tetragonal LaIr$_{2}$Al$_{2}$ intermetallic (No. 129) was studied in DFT (r2SCAN), where its D(E$_{F}$) equals 0.41 per eV per atom.
Within DFT (r2SCAN), orthorhombic molybdenum chromium phosphide MoCrP (No. 62) is found to have an atomic volume of 13.0 Å3/atom.
triclinic strontium cobalt iridium oxide Sr$_{2}$CoIrO$_{6}$ (No. 2) was studied in r2SCAN+U, where its electron effective mass along a direction 17° from [11−1] equals 1.3 m_0, its electron effective mass along a direction 20° from [1−1−1] equals 2.1 m_0 and its electron effective mass along a direction 15° from [1−11] equals 3.3 m_0.
Within r2SCAN+rVV10, Sr2Te2S5 (P-1) is found to have a computed band gap of 0.69 eV.
Within DFT (r2SCAN), tetragonal DyCr$_{4}$Al$_{8}$ intermetallic (No. 139) is found to have an EFG tensor eigenvalue V$_{zz}$ for Cr of -3.19 ×10²¹ V/m², a Cr-site field-gradient asymmetry parameter of 0.23, a magnitude of the Cr quadrupole coupling constant of 11.6 MHz and a highest-frequency Cr NQR line of 5.85 MHz.
Within r2SCAN+U, monoclinic B1 F5 Fe1 (No. 15) is found to have a hole effective mass along the b axis of 32 m_0 and an a-axis hole mass m$_{h}$,a of 44 m_0.
Within DFT (r2SCAN), monoclinic strontium lanthanum nitride SrLaN$_{2}$ (No. 12) is found to have a bulk modulus of 46.2 GPa.
Within r2SCAN shifted to the HSE06 gap, triclinic Ag1 F6 Si1 (No. 2) is found to have an index of refraction at 29° to the b-axis for a wavelength of 589 nm of 1.45, a refractive index at 27° from [001] at a wavelength of 589 nm of 1.67 and an index of refraction at 34° to the a-axis for a wavelength of 589 nm of 1.71.
Within r2SCAN+rVV10, monoclinic bismuth antimonide BiSb$_{2}$ (No. 12) is found to have an interband contribution to ε$_{2}$ at 0.5 eV of 5.6, an interband contribution to ε$_{2}$ at 0.75 eV of 6.3, an interband contribution to ε$_{2}$ at 1 eV of 7.9, an interband contribution to ε$_{2}$ at 1.25 eV of 11, an interband contribution to ε$_{2}$ at 1.5 eV of 18 and an interband contribution to ε$_{2}$ at 2 eV of 28.
Within hybrid DFT (HSE06), triclinic sodium lithium nickel oxide Na$_{2}$LiNi$_{3}$O$_{6}$ (No. 2) is found to have a computed band gap of 2.20 eV.
Within r2SCAN+U, tetragonal francium neptunium oxide Fr$_{4}$NpO$_{5}$ (No. 79) is found to have a formation enthalpy of -2.17 eV per atom.
Within DFT (r2SCAN), trigonal calcium palladium silicide Ca$_{2}$Pd$_{12}$Si$_{7}$ (No. 147) is found to have a ħω_p of 2.75 eV, a √⟨v_F²⟩ of 3.64 ×10⁵ m/s, a λ × ρ$_{0}$ of 26.1 ×10⁻¹⁶ Ω m², a plasma frequency along the direction where it is lowest of 2.34 eV, a largest principal plasma frequency of 3.41 eV and a product of resistivity and electron mean free path along the most favourable axis of 16.7 ×10⁻¹⁶ Ω m².